DFT results

Within HSE06 on r²SCAN geometries, a Ga atom (bonded to 4 O; 3.80 Å from the defect) at an O vacancy holding two H (charge +2; as one H on metal and a hydroxyl; the missing O was bonded to 2 In, 1 Ga and 1 Zn; nearest metals Ga at 1.7 Å, Zn at 2.2 Å, In at 2.3 Å, In at 2.3 Å and In at 3.7 Å) in amorphous InGaZnO4 (cooled at 270 K/ps) (remark: such values missed their lab check; a learned potential made the glass) is found to have a ⁷¹Ga QCC (C_Q) of -13.3 MHz.